Calculated properties

| Formula | Symmetry | Case | Functional | Remark | Result | experiment |
|---|---|---|---|---|---|---|
| ScAl3N4 | Pm-3m | - | DFT (PBEsol) | - | highest phonon frequency at q = 0 for the cell used in the calculation 701.0 cm^-1 | - |
| BiSb<sub>3</sub>S<sub>6</sub> | - | ultrathin sheet | PBE+D3(BJ) | doubtful: it includes the strain energy of another functional's geometry | mixing enthalpy ΔH<sub>mix</sub> with respect to Sb<sub>2</sub>S<sub>3</sub> and Bi<sub>2</sub>S<sub>3</sub> in the same 2D structure -1.628 meV per atom | - |
| (1 1 0)-oriented TiSnS<sub>4</sub> surface | Imma | 7.5-Å-thick slab | DFT (PBE) | - | electron affinity (EA) 5.4 eV | - |
| HfSiO4 | I-4m2 | (100) surface, 7.5 Å film | HSE06@PBE | - | theoretical minimum direct band gap 5.354 eV | - |
| Ni3Si | Pm-3m | neutral H interstitial, 32-atom cell, Si-rich | TPSS | doubtful: it includes the strain energy of another functional's geometry | formation energy E<sub>f</sub> -0.1 eV | - |
| InGaNAs | P3m1 | neutral nitrogen vacancy, supercell of 36 atoms | DFT (PBE) | - | maximum change in position of a host atom 0.553 Å | - |
| (0 0 1)-oriented InBi surface | P4/nmm | 9.8-Å-thick slab | revPBE | doubtful | average DOS within approximately ±0.2 eV of the Fermi level 0.316 states/eV per atom | - |
| niccolite (NiAs) | - | (11-20) facet, 11.0-Å-thick slab | DFT (PBEsol) | - | average DOS within approximately ±0.2 eV of the Fermi level 0.635 states/eV per atom | - |
| KAgAlF<sub>5</sub> | Pmmm | - | DFT (PBEsol) | - | total (electronic + ionic) dielectric constant 9 | - |
| BN | Fmm2 | ultrathin sheet, 5L | rev-vdW-DF2 | - | hole eff. mass (directional harmonic avg.) 0.922 m_e | - |
| In2GaPAs2 | P3m1 | (11-20) surface, 8.4 Å film | r2SCAN meta-GGA | doubtful: it includes the strain energy of another functional's geometry | γ<sub>surf</sub> 0.5 J/m^2 | - |
| HfPtSe<sub>3</sub>Te | P3m1 | titanium incorporated on the hafnium sublattice, on 1 of 4 sublattice sites | DFT (PBE) | doubtful: it includes the strain energy of another functional's geometry | substitution energy 0.9 eV | - |
| La<sub>3</sub>AlC | Pm-3m | - | PET-OMat-S (machine-learned potential) | - | average volume per atom 28 A^3/atom | - |
| beta-Si3N4 | P63/m | Al substituting for Si, 1 in 12 | r2SCAN meta-GGA | doubtful: it includes the strain energy of another functional's geometry | substitution energy 1.4 eV | - |
| Zn<sub>2</sub>PBr | P3m1 | ultrathin sheet, 1L | PBEsol+D3(BJ) | - | formation energy per atom -0.1 eV/atom | - |
| TiO<sub>2</sub>(B) | - | (0 0 1) facet, 6.3-Å-thick slab | MACE-MPA-0 (machine-learned potential) | - | γ<sub>surf</sub> 0.3 J/m^2 | TiO2 (rutile, P42/mnm): mean surface energy = 2.2 J/m² (surface enthalpy) |
| (11-20)-oriented ordered HgSe<sub>0.5</sub>Te<sub>0.5</sub> surface | P3m1 | 6.6-Å-thick slab | HSEsol | - | theoretical electronic band gap 1.8 eV | - |
| ordered In<sub>0.5</sub>Ga<sub>0.25</sub>Al<sub>0.25</sub>Sb | Pmm2 | zinc incorporated on the gallium sublattice, on 1 of 4 sublattice sites | DFT (PBEsol) | - | theoretical E<sub>gap</sub> (HOMO-LUMO) 0.000 eV; theoretical maximum gap around the Fermi energy 0.222 eV | - |
| (0 1 0)-oriented ordered In<sub>0.25</sub>Al<sub>0.5</sub>Ga<sub>0.25</sub>As<sub>0.75</sub>Sb<sub>0.25</sub> surface | Cm | 6.2-Å-thick slab | r2SCAN meta-GGA | - | electron affinity (EA) 4.7 eV | - |
| (1 1 1)-oriented bcc Fe surface | Im-3m | 4.0-Å-thick slab | DFT (PBEsol) | doubtful | average nearest-neighbor distance ⟨d<sub>NN</sub>⟩ 2.285 Å; smallest interatomic separation 2.259 Å | - |
| ordered Hf<sub>0.5</sub>Ti<sub>0.5</sub>C | C2/m | niobium incorporated on the titanium sublattice, dopant: Nb, 25% | DFT (PBE) | - | average DOS within approximately ±0.4 eV of the Fermi level 0.186 states/eV per atom | - |
| ordered Sn<sub>0.5</sub>Ge<sub>0.25</sub>Si<sub>0.25</sub> | P3m1 | neutral hydrogen interstitial, biaxially strained by -0.75% in the (0001) plane, supercell of 36 atoms, pure-element chemical potentials | r2SCAN meta-GGA | doubtful: it includes the strain energy of another functional's geometry | formation energy E<sub>f</sub> 1.1 eV | - |
| (1 1 0)-oriented thortveitite-type Zn<sub>2</sub>V<sub>2</sub>O<sub>7</sub> surface | - | 15.1-Å-thick slab | HSE06 hybrid DFT | - | theoretical electronic band gap 3.7 eV | - |
| zinc-blende SnC | F-43m | - | HSE06+D3(BJ) | - | theoretical minimum direct band gap 1.682 eV | - |
| (1 1 0)-oriented ordered Hf<sub>0.5</sub>Zr<sub>0.5</sub>N surface | P4/mmm | 6.8-Å-thick slab | DFT-LDA | doubtful: it includes the strain energy of another functional's geometry | γ<sub>surf</sub> 2.0 J/m^2 | - |
| ordered Hf<sub>0.5</sub>Ti<sub>0.5</sub>Ge<sub>0.5</sub>Si<sub>0.5</sub>O<sub>4</sub> | I-4m2 | - | SevenNet-l3i5 (machine-learned potential) | - | formation energy per atom -2.4 eV/atom | - |
| TiAl<sub>3</sub> | C2/m | neutral titanium on the aluminum site (next to 7 Al and 5 Ti), supercell of 24 atoms | r2SCAN meta-GGA | - | average DOS within approximately ±0.4 eV of the Fermi level 0.623 states/eV per atom | - |
| (0 1 0)-oriented ordered Ga<sub>0.6</sub>Al<sub>0.4</sub>As<sub>0.4</sub>Sb<sub>0.6</sub> surface | Cm | 6.3-Å-thick slab | MACE-MPA-0 (machine-learned potential) | - | γ<sub>surf</sub> 0.5 J/m^2 | - |
| SnGeSeTe | Pm | sheet, 2 layers | rev-vdW-DF2 | doubtful | cleaving energy 0.5 J/m^2 | - |
| (1 0 0)-oriented NbMo<sub>5</sub> surface | P2/m | 11.0-Å-thick slab | DFT (PBEsol) | doubtful: it includes the strain energy of another functional's geometry | γ<sub>surf</sub> 3.5 J/m^2 | - |
| Zn<sub>3</sub>SiGe<sub>2</sub>N<sub>6</sub> | C2/m | - | HSE06 hybrid DFT | - | theoretical maximum gap around the Fermi energy 2.427 eV; theoretical E<sub>gap</sub> (HOMO-LUMO) 2.427 eV | - |
| bulk Janus 3R-MoSSe | - | ultrathin sheet, 1L | r2SCAN meta-GGA | doubtful: it includes the strain energy of another functional's geometry | formation energy per atom -0.8 eV/atom | - |